Calculated properties

crystal; system; theory; remark; result
an isolated pair of neutral O and Ba atoms; lowest electronic state found, head-on collision, by centre-of-mass energy; scalar-relativistic Hartree-Fock; not checked against measurements; "r_min at 1 eV 1.532 Å; r_min at 3 eV 1.476 Å; r_min at 10 eV 1.330 Å; r_min at 30 eV 1.154 Å; r_min at 100 eV 0.934 Å; r_min at 300 eV 0.707 Å"
ethylenediamine-assisted reaction Ge(SiH3)(OH)2-SiH3 + H2O (aq, Ge-Si cleavage, SiGe cluster model); 3 additional explicit H₂O, etchant at 1 mol L⁻¹, associative reaction path; LC-ωPBE-D3(BJ)/SMD//B3LYP-D4; "this method missed its lab check; in ωB97M-V/SMD it lies below a neighboring minimum, so is no barrier from that side"; Gibbs energy of activation for TS1 measured from the separated reactants (Ge-O formation and H transfer, 25 °C) 40.0 kJ mol⁻¹
GeCl4 adsorbed on amorphous Al2O3 with 7.2 OH per nm²; coverage 0.90 per nm², intact; r²SCAN+rVV10; "not checked against measurements; one small patch, and a learned potential made the glass; the surface is metastable, as it has a lower form; a bond of the surface opens"; adsorbate binding energy E_b (more negative = stronger binding) -0.92 eV
CHCN* → CH* + CN* on Al-terminated RuAl(100); -; r²SCAN+rVV10//rev-vdW-DF2; the same calculation in rev-vdW-DF2 missed its lab check; forward activation barrier from the adsorbed reactant 1.92 eV
gas-phase reaction Si(CH3)3(OCH3) + Si(NH2)4 → Si(CH3)3(NH2) + Si(NH2)3(OCH3); "second reactant: a molecular model of an amino group; surface modeled: silicon nitride"; ωB97M-V//ωB97X-D3(BJ); "not checked against measurements; part of the path wasn't followed, so the barrier may be higher"; enthalpy barrier at 298 K with respect to the free reactants on the singlet potential energy surface 78.2 kJ mol⁻¹
aqueous conversion of [MoO2(C2H3O2)(OH)(H2O)2] (distorted octahedral, singlet, ligand bound by 1 carboxyl O) to [MoO2(C2H3O2)(OH)] (trigonal bipyramidal, singlet, ligand bound by 2 carboxyl O); "balanced by liquid water; ligand, in any protonation state: acetate"; r²SCAN-D4/SMD//B3LYP-D4 with no outer waters; not checked against measurements; standard ΔG at 25 °C 1.5 kJ mol⁻¹
nitrogen substituting for oxygen in amorphous InGaZnO4 generated with a cooling rate of 3 K/ps; at an O position whose bonds measured 1.84 and 1.86 Å to Ga and 2.20 Å to In before the defect was introduced; HSE06 (relaxed in HSE06); "a learned potential made the glass; not checked against measurements, and a related check on crystals missed; one site in one model"; "(−/0) thermodynamic transition level below the conduction band edge 1.28 eV; (−/0) thermodynamic transition level above the valence band edge 1.49 eV"
vacuum-separated HfO2 (-111) slab containing 6 cation layers and constructed from the monoclinic structure (space group P21/c); bare, defects per 44 Å²: 2 Dy on Hf and 1 V_O, dopant position: cation layer 2 (surface = 1); r²SCAN on r²SCAN+rVV10 geometries; the same calculation in r2SCAN+rVV10 missed its lab check; segregation energy from the film's middle (negative if favorable) -0.308 eV per Dy